Compound  System  Functional  Remark  Axial ⁹¹Zr hyperfine coupling b (A∥ = a + 2b) [MHz]
monoclinic ZrO<sub>2</sub>  carbon substituting for oxygen (CO), charge +3, spin 1/2, on the O site with 3 Zr at a mean 2.09 Å, about C1 symmetry, nucleus: Zr with 6 O at 2.03 to 2.32 Å and 1 C at 2.48 Å, 2.48 Å from the atom with the most spin  DD-PBE0 on HSE06 geometries  the isotropic part lacks core polarization  -7.67